First-principles data

a-SiO₂ slab with 4.1 surface OH per nm², reaction [C2H3O2]* + MoO2Cl2 → Cl* + [C2H3O2]MoO2Cl at a full inhibitor layer of acetic acid (bound by AcOH + OH* → C2H3O2* + H2O; 3.4 per nm²), surface cell area 1.45 nm² by rev-vdW-DF2//r²SCAN+rVV10 (remark: not checked against measurements; a higher saddle may lie on the way; an unconfirmed saddle; one patch of a glass that a learned potential made; the slab has a lower form) => saddle-point energy relative to the isolated reactants 0.87 eV, reaction barrier from the adsorbed state 1.48 eV